{"formula": "Sr2NaLaIr", "sg": "P4/mmm", "case": "on the lattice of Sr2CaLaIr", "xc": "revTPSS", "density of states within about 0.2 eV of the Fermi level [states/eV per atom]": 0.609}
{"formula": "GeSiC", "sg": "P3m1", "case": "-2% uniaxial strain along [0001]", "xc": "PBEsol", "calculated band gap [eV]": 0.0}